Computed values

GGA-PBEsol gives NaInI2O6 in No. 7 (+0.75% biaxial strain in the (001) plane) a hole effective mass (harmonic mean over directions) of 1.428 m_0, a strain-induced change in total energy of 0.351 meV atom⁻¹ and a half-trace of the in-plane stress tensor (compression negative) of 0.483 GPa. GGA-PBE gives KCu2NbSe4 in Ama2 (remark: doubtful) a hole effective mass (harmonic mean over directions) of 0.918 m_0. GGA-PBEsol predicts that Ag2TaNbO6 in R-3 has a hole effective mass (harmonic mean over directions) of 1.637 m_0, a G_VRH of 68.29 GPa, a Hill Young's modulus EH of 183.4 GPa, an elastic modulus C11 of 300.4 GPa and an elastic modulus C12 of 129.2 GPa. GGA-PBEsol gives Th2N2BrCl in P21/m (remark: doubtful) a hole effective mass (harmonic mean over directions) of 1.121 m_0. r²SCAN predicts that BaFe2TiO6 in No. 146 (-1% uniaxial strain along [0001]) has a hole effective mass (harmonic mean over directions) of 1.831 m_0, a maximum site-projected spin moment of 3.948 μB, a strain-induced change in total energy of 0.860 meV atom⁻¹ and a uniaxial normal stress (compression negative) of -2.101 GPa. GGA-PBEsol predicts that InGaAl2N4 in No. 6 (+1.2% biaxial strain in the (010) plane) has a hole effective mass (harmonic mean over directions) of 0.507 m_0, a strain-induced change in total energy of 3.695 meV atom⁻¹ and a half-trace of the in-plane stress tensor (compression negative) of 4.265 GPa. r²SCAN+rVV10 predicts that PbCdTe2 in No. 8 has a hole effective mass (harmonic mean over directions) of 0.557 m_0. GGA-PBEsol gives GaAl2As3 in No. 8 (Cm order with 39% unlike pairs) a hole effective mass (harmonic mean over directions) of 0.182 m_0, a G_VRH of 40.02 GPa, a Hill Young's modulus EH of 101.3 GPa, a VRH Poisson's ratio of 0.265, an empirically estimated Vickers hardness of 6.043 GPa and a vL (polycrystal) of 5.464 km s⁻¹.